a-SiO$_2$ with a surface OH coverage of 4.1 per nm², reaction O-H* + Hf(MeCp)2Me(OMe) → O-Hf(MeCp)2(OMe)* + CH4 (Hf(MeCp)2Me(OMe) = methoxo(methyl)bis(methylcyclopentadienyl)hafnium) at a full inhibitor layer of butylphosphonic acid (bound by BuPO3H2 + OH* → PC4H10O3* + H2O; 3.4 per nm²), less one molecule per cell,, A = 1.45 nm² per cell | r2SCAN+rVV10 (remark: a spectator ligand has slipped on or left its metal; one patch of a glass that a learned potential made; the slab has a lower form) | atoms-in-molecules (AIM) charge of the reacting O atom at the transition state: -1.52 e | atoms-in-molecules (AIM) charge of the reacting H atom at the transition state: 0.47 e | atoms-in-molecules (AIM) charge of the reacting Hf atom at the transition state: 2.40 e | atoms-in-molecules (AIM) charge of the reacting C atom at the transition state: -0.42 e